First-principles data

Formula; Case; Theory; Remark; (EF − E_CBM)_SOC − (EF − E_CBM)_noSOC for the rigid-band pristine host with the same number of electrons [eV]
hexagonal wurtzite-phase CdSe, space group P6₃mc (No. 186), with In on 6.25% of the Cd sites (1.1×10^21 cm^-3); neutral dopant superlattice, r2SCAN+rVV10 cell parameters of the undoped host; r2SCAN meta-GGA; not checked against measurements; 0.001
heavily doped BAs (F-43m) with 1.56% substitution of B by Si ([Si] = 5.7×10²⁰ cm⁻³); periodic charge-neutral doping, pristine r2SCAN lattice constants; r2SCAN meta-GGA; not checked against measurements; -0.001